[SOGGA11] Sn4ZrY [F-43m, No. 216]: density of states within about 0.2 eV of the Fermi level = 1.165 states/eV per atom
[PBEsol] HfO2 [Pnma, No. 62]: calculated band gap = 4.7 eV [measured: HfO2 (amorphous): band gap = 5.7 eV (electron energy loss spectroscopy)]
[r2SCAN] CdCu2SiTe2S2 [Fmm2, No. 42]: hole mass (harmonic mean over directions) = 0.503 m_e, highest zone-centre vibration of the computed cell = 436.6 cm⁻¹, energy of mixing from Cu2CdSiS4 and Cu2CdSiTe4 in the I-42m structure = 56.06 meV/atom
[r²SCAN+D3(BJ)-ATM] Ba2Y2AgAuSe2Te4 [Amm2] (remark: doubtful: it includes the strain energy of another functional's geometry): energy of formation = -1.6 eV per atom
[DD-PBE0] Ag2AcBSeS3 [P1, No. 1]: calculated band gap = 1.3 eV
[PET-OMat-S (machine-learned potential)] CuIrWV [Pmmm, No. 47]: energy of formation = -0.1 eV per atom
[r2SCAN] Mo3Pd [Pm-3n]: energy of formation = 0.1 eV per atom
[PBEsol] ScGd3O [Pm-3m, No. 221], biaxially strained by +1.2% in the (001) plane (remark: not the ground state): density = 7.764 g/cm³, mean distance to the nearest neighbour = 2.615 Å, shortest distance from Gd to its first shell of neighbours = 2.387 Å, longest distance from Gd to its first shell of neighbours = 2.442 Å, strain normal to the (001) plane = -1.076 %
[r²SCAN+D3(BJ)] Cu2SiS2Se [Imm2, No. 44] (remark: doubtful: it includes the strain energy of another functional's geometry): energy of formation = -0.5 eV per atom
[r2SCAN] Na3RbCs2As2 [R-3m, No. 166]: mean electron mass = 0.16 electron masses
[HSE06] ZnRb2F4 [I4/mmm, No. 139], constrained to the Rb2CdF4 lattice: calculated smallest direct gap = 7.226 eV
[PET-MAD-S 1.6 (machine-learned potential)] MgAgGaTe3 [Cm]: lowest optical phonon at the zone centre (negative if imaginary) = 36.99 cm⁻¹, mean lattice thermal conductivity at 300 K = 2.816 W/(m K), mean lattice thermal conductivity at 300 K with a single isotope of each element = 2.848 W/(m K)
[optB86b-vdW] orthorhombic AlYO3: calculated smallest direct gap = 5.654 eV
[HSE12s] RuV3N [Pm-3m, No. 221] (remark: without LO-TO splitting): top optical phonon = 766 cm⁻¹
[HLE17] Ga2In2SSe3 [Pm, No. 6]: calculated smallest direct gap = 1.218 eV
[SCAN+rVV10] NbZrC [P-62m, No. 189], constrained to the ZrWC lattice: density of states within about 0.2 eV of the Fermi level = 0.751 states/eV per atom